Simulation summary

TaWPt2Te8 (space group P2/m) by r²SCAN (remark: doubtful: it relaxed to a cell whose proportions differ from the given one's by over 8%) -> volume 28.2 Å3/atom
intermetallic MnCoPd3Fe3 (space group P-4m2) by SevenNet-l3i5 (machine-learned potential) -> volume 13.3 Å3/atom
GaB7N8 (space group Imm2) by r2SCAN+D3(BJ) -> volume 9.7 Å3/atom
ordered Ge0.25Si0.75 (space group Pmn21), biaxial ε∥ = +3%, (010) plane by PBE -> volume 22.2 Å3/atom